Calculations on Ge5Si3 (space group P3m1) (-3.6% uniaxial strain along [0001], other dimensions held) with HSE (remark: doubtful: the step to a band edge, which was taken from another method's bands, may not hold here) yield a calculated min. direct gap of 0.543 eV.
With revTPSS, we obtain for BrI2PbRb (space group Pmmm) (at 3 GPa) a mh* (harmonic average over directions) of 0.315 m_e.